DFT (LDA) run on NbTaTe₄ (P-6m2, No. 187), 4 GPa finished: mean density of states in a window of roughly ±0.2 eV centred on E_F = 0.971 states/eV per atom
DFT-r2SCAN run on NiPtCo₂Si₄ (Pm, No. 6) finished: mean density of states in a window of roughly ±0.2 eV centred on E_F = 0.220 states/eV per atom
DFT (LDA) run on NbZrS₃Te (P3m1, No. 156), using the ZrReS₃Te cell parameters finished: mean density of states in a window of roughly ±0.2 eV centred on E_F = 0.777 states/eV per atom
WC run on AlGaNAs (P3m1, No. 156) finished: mean density of states in a window of roughly ±0.2 eV centred on E_F = 0.103 states/eV per atom
DFT-r2SCAN run on Sn₂CuAg₅ (Pm, No. 6), +1.6% isotropic strain within the (001) plane finished: mean density of states in a window of roughly ±0.2 eV centred on E_F = 0.271 states/eV per atom, total energy per atom referenced to zero strain = 2.701 meV per atom, average of the two in-plane principal stresses (tension taken as positive) = 1.468 GPa
DFT-PBE run on NbW2Mo3 (Cmm2), +3% biaxial strain in the (010) plane finished: mean density of states in a window of roughly ±0.2 eV centred on E_F = 0.538 states/eV per atom, total energy per atom referenced to zero strain = 35.32 meV per atom, average of the two in-plane principal stresses (tension taken as positive) = 10.92 GPa
DFT-PBE run on CoPd₃Se₂Te₂ (P3m1, No. 156), +2.4% isotropic strain within the (0001) plane finished: mean density of states in a window of roughly ±0.2 eV centred on E_F = 0.760 states/eV per atom, total energy per atom referenced to zero strain = 8.774 meV per atom, average of the two in-plane principal stresses (tension taken as positive) = 3.122 GPa
PBE+D3(BJ) run on TiZrS4 (P-6m2), on the lattice of TiMoS4 (remark: doubtful) finished: mean density of states in a window of roughly ±0.2 eV centred on E_F = 0.187 states/eV per atom